At the r2SCAN+rVV10 with HSE06 band edges level, the point defect N$_\text{Se}$ in tetragonal ordered ZnTe$_{0.5}$Se$_{0.5}$ [I$\bar{4}$2d] (in the growth that favours it most) shows a formation energy (E$_F$ = E$_g$/2) of 1.36 eV.

According to r2SCAN+rVV10 with HSE06 band edges, the point defect Hg$_\text{i}$ in rhombohedral ordered Hg$_{0.25}$Cd$_{0.75}$Cl$_2$ [R$\bar{3}$m] (in equilibrium with the phases into which the crystal would decompose) (remark: further charges may be stable) has a formation energy (E$_F$ = E$_g$/2) of 1.19 eV.

At the r2SCAN with HSE06 band edges level, interstitial H in monoclinic Cu2GeS3 [Cc] (in the growth that favours it most) shows a formation energy (E$_F$ = E$_g$/2) of 1.63 eV.

According to r2SCAN+rVV10 with HSE06 band edges, the point defect Al$_\text{In}$ in tetragonal Cu$_2$InAlTe$_4$ [I$\bar{4}$2m] (in the growth that favours it most) has a formation energy (E$_F$ = E$_g$/2) of 0.07 eV.

At the r2SCAN with HSE06 band edges level, Sb vacancy in monoclinic NaSbS2 [C2/c] (in the growth that favours it most) (remark: further charges may be stable) shows a formation energy (E$_F$ = E$_g$/2) of -0.18 eV.

According to r2SCAN+rVV10 with HSE06 band edges, the point defect V$_\text{Cd}$ in cubic ordered Mg$_{0.125}$Cd$_{0.875}$Te [F$\bar{4}$3m] (site 4b at 0.5 0.5 0.5, in the growth that favours it most) (remark: further charges may be stable) has a formation energy (E$_F$ = E$_g$/2) of 1.20 eV.

At the r2SCAN with HSE06 band edges level, the point defect V$_\text{O}$ in tetragonal BaCu$_2$O$_2$ [I4$_1$/amd] (in the growth that favours it most) (remark: further charges may be stable) shows a formation energy (E$_F$ = E$_g$/2) of 2.32 eV.

At the r2SCAN with HSE06 band edges level, the point defect Al$_\text{C}$ in tetragonal Mg$_2$B$_{24}$C [P$\bar{4}$n2] (in the growth that favours it most) (remark: further charges may be stable) shows a formation energy (E$_F$ = E$_g$/2) of 5.80 eV.

At the r2SCAN with HSE06 band edges level, the point defect Ti$_\text{Al}$ in monoclinic Ca$_4$Al$_2$Si$_2$O$_{11}$ [C2] (in the growth that favours it most) shows a formation energy (E$_F$ = E$_g$/2) of -0.02 eV.

According to r2SCAN with HSE06 band edges, N on O's site in In2SnO5 [Cmcm] (site 4c at 0 0.75 0.25, in the growth that favours it most) has a formation energy (E$_F$ = E$_g$/2) of 3.13 eV.

According to r2SCAN with HSE06 band edges, the point defect Ag$_\text{Ga}$ in chalcopyrite silver gallium selenide (in the growth that favours it most) (remark: further charges may be stable) has a formation energy (E$_F$ = E$_g$/2) of 0.87 eV.

At the r2SCAN with HSE06 band edges level, the point defect N$_\text{C}$ in orthorhombic aluminum tetraoxycarbide (Al$_4$CO$_4$) [Cmc2$_1$] (in the growth that favours it most) (remark: further charges may be stable) shows a formation energy (E$_F$ = E$_g$/2) of 0.13 eV.

At the r2SCAN+rVV10 with HSE06 band edges level, the point defect Nb$_\text{Th}$ in tetragonal thorium nitride iodide (ThNI) [P4/nmm] (in the growth that favours it most) shows a formation energy (E$_F$ = E$_g$/2) of 1.77 eV.

According to r2SCAN with HSE06 band edges, the point defect K$_\text{Ba}$ in 2H-barium nickelate [P6$_3$/mmc] (in the growth that favours it most) (remark: further charges may be stable) has a formation energy (E$_F$ = E$_g$/2) of 0.86 eV.

At the r2SCAN with HSE06 band edges level, the point defect O$_\text{i}$ in lime (calcium oxide) (in the growth that favours it most) shows a formation energy (E$_F$ = E$_g$/2) of 2.53 eV.

At the r2SCAN with HSE06 band edges level, Ho on In's site in Cu2ScInO4 [P-3m1] (in the growth that favours it most) shows a formation energy (E$_F$ = E$_g$/2) of 0.47 eV.

At the r2SCAN with HSE06 band edges level, Ti vacancy in Cs3LiTi7O16 [P1] (site 1a at 0.2 0.1 0.62, in the growth that favours it most) shows a formation energy (E$_F$ = E$_g$/2) of 3.16 eV.

According to r2SCAN with HSE06 band edges, the point defect Li$_\text{Mg}$ in trigonal Ca$_2$MgO$_3$ [P$\bar{3}$m1] (in the growth that favours it most) (remark: further charges may be stable) has a formation energy (E$_F$ = E$_g$/2) of -0.66 eV.

At the r2SCAN with HSE06 band edges level, Si on P's site in CaGa2P2 [P63/mmc] (in the growth that favours it most) shows a formation energy (E$_F$ = E$_g$/2) of 0.05 eV.

According to r2SCAN with HSE06 band edges, the point defect V$_\text{Ag}$ in rhombohedral silver bismuth sulfide (AgBiS$_2$) [R$\bar{3}$m] (in the growth that favours it most) has a formation energy (E$_F$ = E$_g$/2) of -0.12 eV.

At the r2SCAN+rVV10 with HSE06 band edges level, the point defect S$_\text{Se}$ in trigonal ordered MoSe$_{0.5}$S$_{1.5}$ [P3m1] (in the growth that favours it most) shows a formation energy (E$_F$ = E$_g$/2) of -0.07 eV.

According to r2SCAN with HSE06 band edges, the point defect V$_\text{O}$ in tetragonal perovskite barium titanate (site 1b at 0.5 0.5 0.04, in the growth that favours it most) (remark: further charges may be stable; By its imaginary polar vibration the perfect crystal would distort at 0 K, and these numbers are for the undistorted form) has a formation energy (E$_F$ = E$_g$/2) of -2.71 eV.

According to r2SCAN with HSE06 band edges, the point defect Nd$_\text{Ca}$ in monoclinic calcium metavanadate (CaV$_2$O$_6$) [C2/m] (in the growth that favours it most) has a formation energy (E$_F$ = E$_g$/2) of -0.10 eV.

At the r2SCAN with HSE06 band edges level, the point defect Sr$_\text{Ag}$ in tetragonal AgZn$_2$InS$_4$ [I$\bar{4}$2m] (in the growth that favours it most) shows a formation energy (E$_F$ = E$_g$/2) of 1.50 eV.